Computed values

According to r2SCAN meta-GGA, Sr2Rh3PtGa4 (#115) has a ρλ along the worst axis of 32.3 ×10⁻¹⁶ Ω m².
At the r2SCAN meta-GGA level, Sr2Mg4Zn3Ga (#115) shows a ρλ along the worst axis of 27.1 ×10⁻¹⁶ Ω m².
At the r2SCAN meta-GGA level, NiPtCuGa (Pmmm) shows a ρλ along the worst axis of 22.4 ×10⁻¹⁶ Ω m².
At the r2SCAN meta-GGA level, WFeP (#11) shows a ρλ along the worst axis of 34.5 ×10⁻¹⁶ Ω m² and a spin polarisation of the current of 1 %.
According to r2SCAN meta-GGA, Sc6Ir5Pt (#65) has a ρλ along the worst axis of 31.7 ×10⁻¹⁶ Ω m² and a spin polarisation of the current of 21 %.
According to r2SCAN meta-GGA, Ca6Pd2Ga (#71) has a ρλ along the worst axis of 46.9 ×10⁻¹⁶ Ω m² and a spin polarisation of the current of -13 %.
According to r2SCAN meta-GGA, La4AuZn3 (#123) has a ρλ along the worst axis of 28.6 ×10⁻¹⁶ Ω m².
At the r2SCAN meta-GGA level, ZrRuC (#189) shows a ρλ along the worst axis of 50.8 ×10⁻¹⁶ Ω m².
At the r2SCAN meta-GGA level, ErNiBC (P4/nmm) shows a ρλ along the worst axis of 25.7 ×10⁻¹⁶ Ω m².
At the r2SCAN meta-GGA level, Ca3Au8Si3 (C2/m) shows a ρλ along the worst axis of 26.1 ×10⁻¹⁶ Ω m².
According to r2SCAN meta-GGA, Mg3Ni2 (R-3) has a ρλ along the worst axis of 16.4 ×10⁻¹⁶ Ω m².
At the r2SCAN meta-GGA level, Sc5Rh4Si6 (#71) shows a ρλ along the worst axis of 60.2 ×10⁻¹⁶ Ω m².